Q: What does DFT-r2SCAN give for a Ta-on-W substitution (Ta_W) (site 2 of 3) in trigonal W3Se2Te4 [P3m1, no. 156] (1 out of 12) (remark: doubtful)?
A: The net spin magnetic moment per cell is 0.333 μB and the highest spin moment of any atom is 0.040 μB.

Q: What does MACE-MPA-0 (machine-learned potential) give for Hf2TiNbN4 [R3m]?
A: The minimum optical phonon frequency ω_min at the Γ point (imaginary modes negative) is 83.59 cm^-1.

Q: What does PET-OMat-S (machine-learned potential) give for a N-on-C substitution (N_C) in hexagonal Mo4InGeC2 [P-6m2, no. 187] (1 out of 8)?
A: The substitution energy is 0.01 eV.

Task: estimate the DFT-HSE06 result for a neutral Hf-on-Ti antisite in HfTiMo2N4 [C2/m] (32-atom cell).
Answer: electronic density of states near the Fermi level (within about 0.4 eV) 0.297 states/eV per atom

Q: What does DFT-PBEsol give for a Sb-on-As substitution (Sb_As) in orthorhombic Ga4NPAs2 [Amm2, no. 38] (1 out of 8)?
A: The substitution energy is 0.93 eV.

Q: What does vdW-DF3-opt1 give for the (010) surface of orthorhombic Ti2TaRu3 [Cmmm, no. 65] (13.0 Å thick)?
A: The electronic density of states near the Fermi level (within about 0.2 eV) is 0.635 states/eV per atom.

Task: estimate the DFT-PBEsol result for trigonal Y3GeTe2 [P-3m1, no. 164].
Answer: electronic density of states near the Fermi level (within about 0.4 eV) 0.326 states/eV per atom

Task: estimate the rVV10 result for an atomically thin sheet of monoclinic TiSnPtS6 [Cm, no. 8] (1 ML).
Answer: conduction band minimum below the vacuum level 5.42 eV

Task: estimate the DFT-PBEsol result for rhombohedral Sc4PtZn2Ga [R-3m, no. 166].
Answer: electronic density of states near the Fermi level (within about 0.4 eV) 0.596 states/eV per atom

Task: estimate the HSE03 result for the (11-20) surface of MgCuAs [P3m1] (6.2 Å film).
Answer: conduction band minimum below the vacuum level 4.14 eV

Q: What does DFT-r2SCAN give for tetragonal CsKTe [P4/nmm, no. 129]?
A: The unit-cell edge length a is 5.591 Å, the lattice parameter c is 9.192 Å, the density is 3.463 g/cc, the mean distance to the closest neighbouring atom is 3.601 Å and the average bond length from Te to its 9 closest atoms is 3.811 Å.

Task: estimate the DFT-PBEsol result for the (311) surface of L12 Pt3Al (4.7 Å thick).
Answer: electronic density of states near the Fermi level (within about 0.2 eV) 0.679 states/eV per atom

Q: What does MS1 give for the (101) surface of tetragonal Fr2PoCl4Br2 [I4/mmm, no. 139] (12.4 Å thick) (remark: doubtful: it includes the strain energy of another functional's geometry)?
A: The surface energy per unit area is 0.05 J/m².

Task: estimate the DFT-r2SCAN result for a N-on-S substitution (N_S) (next to 1 Ga and 3 Rh) in orthorhombic Rh5GaS8 [F222, no. 22] (1 out of 16).
Answer: substitution energy 2.56 eV

Q: What does DFT-r2SCAN give for a Co-on-Rh substitution (Co_Rh) (next to 2 Rh and 6 Sn) in rhombohedral Rh3Sn4 [R-3m, no. 166] (1 out of 12)?
A: The substitution energy is 1.40 eV.

Q: What does MACE-MPA-0 (machine-learned potential) give for cubic PdTl2Cl6 [Fm-3m, no. 225]?
A: The cell volume per atom is 27.7 Å³ per atom.

Q: What does DFT-r2SCAN give for AgInTeSe [I212121]?
A: The average bond length from Se to its 4 closest atoms is 2.658 Å.

Q: What does DFT (LDA) give for γ′-Ni3Al [Pm-3m, no. 221]?
A: The magnetic moment per atom is 0.15 μB per atom.
Experimentally, it has a saturation moment per atom of 0.0563 μB (magnetization measurement).

Task: estimate the DFT-r2SCAN result for a neutral Si-on-Mg antisite in MgRuCoSi [F-43m] (32-atom cell).
Answer: electronic density of states near the Fermi level (within about 0.4 eV) 0.348 states/eV per atom

Task: estimate the PET-MAD-S 1.6 (machine-learned potential) result for neutral He in an interstitial position (He_i) in trigonal Y2HfP3 [P-3m1, no. 164] (24-atom simulation cell, with respect to the elemental phases).
Answer: formation energy E_f 2.01 eV

Task: estimate the rev-vdW-DF2 result for the (100) surface of monoclinic RuPS [P21/c, no. 14] (16.0 Å thick).
Answer: conduction band minimum below the vacuum level 4.98 eV

Task: estimate the r2SCAN+SOC result for a neutral Zn vacancy (V_Zn) in tetragonal Y4Au3Zn [P4/mmm, no. 123] (simulation box of 32 atoms).
Answer: electronic density of states near the Fermi level (within about 0.4 eV) 0.617 states/eV per atom

Task: estimate the SG4 result for BeOsSi [I4mm].
Answer: K0 261 GPa

Task: estimate the DFT-PBEsol result for orthorhombic Zr4TiSn3O16 [Pmm2, no. 25].
Answer: me* 0.59 m_e